| compound | symmetry | case | functional | result | experiment |
|---|---|---|---|---|---|
| Ga3Ge2NbO14Sr3 | P321, no. 150 | - | DFT-HSE06 | total magnetic moment per atom 0.00 Bohr magnetons per atom | - |
| Cs2Se4ZnZr | Fddd, no. 70 | - | DFT-HSE06 | theoretical direct gap Eg^dir 3.45 eV; theoretical SOC-corrected band gap 3.44 eV | - |
| Ba2CaWO6 | Fm-3m | - | DFT-r2SCAN | total magnetic moment per atom 0.00 Bohr magnetons per atom | - |
| fergusonite-type NdO4Ta | - | - | DFT-r2SCAN | calculated density 8.11 g/cm3; energy relative to competing phases -61 meV/atom | - |
| B20 PtAl | P213 | (110) surface | DFT-r2SCAN | surface formation energy 1.90 J/m² | - |
| Zr3PtN | Cmcm | - | DFT-r2SCAN | total magnetic moment per atom 0.00 Bohr magnetons per atom | - |
| RbKMn2Ga4(PO4)6·4H2O | C2 | - | r²SCAN+U | shear modulus of elasticity 32 GPa; Young's modulus 84 GPa | - |
| (011) ScSrTe4Y surface | P2/m, no. 10 | - | DFT-r2SCAN | surface formation energy 0.41 J/m² | - |
| Ga2GeN4Zn | Pmn21, no. 31 | - | HSE06+D3 | total magnetic moment per atom 0.00 Bohr magnetons per atom | - |
| Cu8O24SnSr15 | P1, no. 1 | - | r²SCAN+U | atomic volume 14.5 Å^3/atom | - |
| triclinic BiO4Ta | - | - | a fit to the RPA's screening (on r²SCAN's bands) | screening parameter 1.36 Å⁻¹ | - |
| paralstonite Ba0.5Ca0.5CO3 | - | - | r²SCAN+rVV10 | calculated density 3.77 g/cm3; energy relative to competing phases 2 meV/atom; cohesive energy of the solid 6.18 eV atom⁻¹ | density 3.75 g/cm³ (paralstonite) |
| CaAg5In | Pnma | (210) surface | DFT-r2SCAN | WF 3.82 eV | - |
| Ca4N4Ti | P-1, no. 2 | - | GW (G₀W₀@r²SCAN) | theoretical VBM–CBM gap 2.63 eV | - |
| Sr(SH)Br | P63mc | - | DFT-HSE06 | theoretical direct gap Eg^dir 5.11 eV | - |
| Ba5Zn6 | Cmmm | - | revTPSS | calculated density 5.06 g/cm3; electronic DOS g(EF) 0.97 per eV per atom | - |